Calculated properties

α-Al2O3(0001), hydroxylated, 15.3 bridging OH groups/nm², reaction O-H* + Si2Cl6 → O-Si(SiCl3)Cl2* + HCl (first ligand exchange; SiCl3 = trichlorosilyl), 1.37 nm² cell by r²SCAN+rVV10 (remark: not checked against measurements; other bonds change too) → reaction energy from separated reactants to separated products -0.56 eV, energy change from separated reactants to products still adsorbed on the surface -1.27 eV, desorption energy of the gaseous product 0.72 eV
pristine amorphous HfO2 surface, etch step SF4(g) → 2 F (each on 1 Hf) + SF2 (on 1 O) (SF4 breaking its S-F bond), 1.19 nm² cell by r²SCAN+rVV10 (remark: not checked against measurements; one patch of a glass that a learned potential made) → ΔE_rxn (separated reactants → product) -3.60 eV
elementary step CCCHCHCC* → CCHCHCC* + C* on NiAl(110) with mixed Al/Ni termination by optB88-vdW//rev-vdW-DF2 (remark: not checked against measurements) → reaction energy with each species adsorbed separately 0.48 eV
amorphous MoO3 with 4.1 OH per nm² (a model of molybdenum's native oxide), reaction Ru(tmm)(CO)3 → Ru(tmm)(CO)2* + CO (Ru(tmm)(CO)3 = tricarbonyl(trimethylenemethane)ruthenium) at a full inhibitor layer of 3-hexyne (bound by hexyne + H* → C6H11*; 2.7 per nm²), less one molecule per cell,, 1.46 nm² cell by optB88-vdW//r²SCAN+rVV10 (remark: not checked against measurements; one patch of a glass that a learned potential made) → adsorbed-product state energy with respect to the isolated reactants 0.69 eV, reaction energy from the separated reactants to the separated products 0.66 eV
bond scission of adsorbed Al(CH3O)(CH3)2 that gives Al(CH3)2* and CH3O* on the Al-terminated (110) surface of Al3Ta by RPBE//rev-vdW-DF2 (remark: this method puts whole depositions too far uphill) → reaction energy with each species adsorbed separately 0.50 eV
reaction Ti(CH3NCH2)(N(CH3)2)Cl2* → Ti(N(CH3)2)Cl2* + CH3NCH2* on Al-terminated Al3Ti(110) by optB88-vdW//rev-vdW-DF2 (remark: this method puts whole depositions too far uphill) → reaction energy with each species adsorbed separately 0.20 eV
hydroxylated monoclinic ZrO2 (-111) surface with a bridging OH density of 4.5 nm⁻², reaction HfI4 → HfI3* + I*, 1.33 nm² cell by optB88-vdW//r²SCAN+rVV10 (remark: not checked against measurements) → adsorbed-product state energy with respect to the isolated reactants -2.93 eV
clean TiN(100), reaction SiMe3Cl → SiMe3* + Cl* (dissociative adsorption), 1.16 nm² cell by r²SCAN+rVV10 (remark: not checked against measurements) → reaction energy ΔE, separated reactants → product -0.98 eV, energy change from the separated reactants to the product, at the best site located -1.43 eV
the reaction SiHCl2* → SiCl2* + H* on Si-terminated hexagonal MoSi2(10-11) by rev-vdW-DF2 (remark: not checked against measurements) → reaction energy with each species adsorbed separately -0.74 eV
CH3C(O)CHC(CH2)O* → CH3C(CH)O* + CH2CO* on Si-terminated RhSi(011) (MnP-type, b < a < c) by RPBE//rev-vdW-DF2 (remark: not checked against measurements) → reaction energy with each species adsorbed separately 0.26 eV
the reaction Rh(Cp)* → Rh(cyclo[CCHCHCHCH])* + H* on Rh(211) by rev-vdW-DF2 (remark: this method puts whole depositions too far uphill) → reaction energy with each species adsorbed separately 0.17 eV
O-transfer step from adsorbed OCHNCH(O)CO to the Cu(111) surface, OCHNCH(O)CO* → OCHNCHCO* + O* by optB88-vdW//rev-vdW-DF2 (remark: not checked against measurements) → reaction energy with each species adsorbed separately 0.36 eV
the reaction N2O* → NO* + N* on Ru(0001) precovered with 1.9 (EtCp) per nm², 1.59 nm² cell by optB88-vdW//rev-vdW-DF2 (remark: not checked against measurements) → reaction energy with each species adsorbed separately -1.90 eV
Cl-transfer step from adsorbed MoOCl2 to the Mo(111) surface, MoOCl2* → MoOCl* + Cl* by r²SCAN+rVV10//rev-vdW-DF2 (remark: this method puts whole depositions too far uphill) → reaction energy with each species adsorbed separately -0.17 eV
amorphous SiO2 with 4.1 OH/nm², reaction MoF6 → MoF5* + F* at a full inhibitor layer of butylphosphonic acid (bound by BuPO3H2 + OH* → PC4H10O3* + H2O; 3.4 per nm²), less one molecule per cell,, 1.45 nm² cell by HSE06-D3(BJ)//r²SCAN+rVV10 (remark: not checked against measurements; one patch of a glass that a learned potential made; the slab has a lower form) → adsorbed-product state energy with respect to the isolated reactants -0.03 eV
the reaction Al(CH3)3Br* → Al(CH3)2Br* + CH3* on Al/Sc-terminated Al3Sc(111) by RPBE//rev-vdW-DF2 (remark: this method puts whole depositions too far uphill; an adsorbate has partly split) → reaction energy with each species adsorbed separately -0.36 eV